Calculated properties

Crystal & Symmetry & System & Functional & Remark & Magnetization M [Bohr magnetons per atom] \\
\hline
potassium lanthanum iron oxide KLa2FeO6 & #148 & - & r2SCANh & - & 0.3 \\
Cl6Cs2FeNa double perovskite & - & +0.75% shear strain between [001] and [110] & B1WC & - & 0.5 \\
C2FeN2S2 & #12 & -1.5% uniaxial strain along [100] & rVV10 & not the ground state & 0.6 \\
V-Fe-Rh-Pt compound VFeRhPt & #47 & +1% uniaxial strain along [001] & DFT (r2SCAN) & doubtful & 0.4 \\